According to r2SCAN, with faces that a learned potential relaxed and DFT didn't, La₁₀Rh₃Ru₇Si₁₀ (P4̄m2) has a formation energy of a 5 nm nanoparticle from MLIP-relaxed slabs (no DFT relaxation) of -0.677 eV atom⁻¹.

At the r2SCAN+U, with faces that a learned potential relaxed and DFT didn't level, Mg5Zn2NiO8 (P4/mmm) (face: (0 0 1)) shows a formation energy of a 5 nm nanoparticle from MLIP-relaxed slabs (no DFT relaxation) of -2.375 eV atom⁻¹.

At the r2SCAN, with faces that a learned potential relaxed and DFT didn't level, La₂O₁₀RbTaTi₂ (P2₁/c) shows a formation energy of a 5 nm nanoparticle from MLIP-relaxed slabs (no DFT relaxation) of -3.271 eV atom⁻¹.

At the r2SCAN, with faces that a learned potential relaxed and DFT didn't level, tin(IV) oxide (SnO₂) (Pbca) shows a formation energy of a 5 nm nanoparticle from MLIP-relaxed slabs (no DFT relaxation) of -1.642 eV atom⁻¹.

According to r2SCAN, with faces that a learned potential relaxed and DFT didn't, BIT (Bi₄Ti₃O₁₂) (I4̄3d) has a formation energy of a 5 nm nanoparticle from MLIP-relaxed slabs (no DFT relaxation) of -2.155 eV atom⁻¹.

According to r2SCAN, with faces that a learned potential relaxed and DFT didn't, B₈Pb₂Sc₃Ta₂ (P6̄m2) has a formation energy of a 5 nm nanoparticle from MLIP-relaxed slabs (no DFT relaxation) of -0.602 eV atom⁻¹.

At the r2SCAN+rVV10, with faces that a learned potential relaxed and DFT didn't level, Hf₃SeTe (I4mm) shows a formation energy of a 5 nm nanoparticle from MLIP-relaxed slabs (no DFT relaxation) of -0.730 eV atom⁻¹.

At the r2SCAN+rVV10, with faces that a learned potential relaxed and DFT didn't level, CaHf₂S₆Sn (P2₁/m) shows a formation energy of a 5 nm nanoparticle from MLIP-relaxed slabs (no DFT relaxation) of -1.558 eV atom⁻¹.